Task: estimate the PBEsol result for the cadmium zinc fluoride Cd2ZnF6 [P-3m1, no. 164].
Answer: effective mass of electrons 0.33 m_e

Task: estimate the PBEsol result for the copper mercury lead telluride Cu2HgPbTe4 [I-42m, no. 121].
Answer: min. optical phonon freq. at Γ (imag. as negative) 36.10 1/cm

Task: estimate the HSE06 result for HfCuAl2 intermetallic [C2/m, no. 12].
Answer: volume per atom 16.1 Å3/atom

Q: What does PET-OMat-S (machine-learned potential) give for CuIr3 intermetallic [Cmmm, no. 65] (-2.4% uniaxial strain along [100])?
A: The min. optical phonon freq. at Γ (imag. as negative) is 57.72 1/cm.

Q: What does HSE06 give for Tl3In2Cl2Br3 [Cm, no. 8]?
A: The shortest center-to-vertex distance in the In coordination polyhedron is 3.238 Å and the longest center-to-vertex distance in the In coordination polyhedron is 3.363 Å.

Task: estimate the PET-OMat-S (machine-learned potential) result for MgHfAuZn intermetallic [F-43m, no. 216].
Answer: shear modulus (VRH average) 45.61 GPa, Hill Young's modulus EH 119.2 GPa, elastic constant C11 139.4 GPa, elastic constant C12 85.11 GPa, elastic constant C44 64.59 GPa and Poisson's ratio (Voigt–Reuss–Hill average) 0.307

Task: estimate the ωB97X result for BaVZnF6 [P312].
Answer: magnetization M 0.33 Bohr magnetons per atom

Task: estimate the r²SCAN result for the gallium scandium indium nitride GaScIn2N4 [C2/m, no. 12].
Answer: density 7.197 g/cm^3, ⟨dNN⟩ 2.214 Å, a-axis lattice constant 10.57 Å, b 3.197 Å, unit cell dimension c 5.544 Å and lattice angle β of the conventional cell 99.72 °

Task: estimate the r²SCAN result for Cr2InGaO6 [Pm].
Answer: θD from the mean sound velocity 495.4 K

Task: estimate the optB88-vdW result for OsOI2 [Immm] (remark: without LO-TO splitting).
Answer: highest phonon wavenumber at q = 0 (without LO–TO splitting) 760 1/cm

Q: What does mBEEF give for SnSTe [F-43m, no. 216]?
A: The calculated lowest direct bandgap is 0.323 eV.

Task: estimate the r²SCAN+D4 result for the indium gallium aluminum phosphide InGaAlP3 [Pmm2, no. 25] (on the lattice of InGaAlAs3).
Answer: calculated lowest direct bandgap 1.319 eV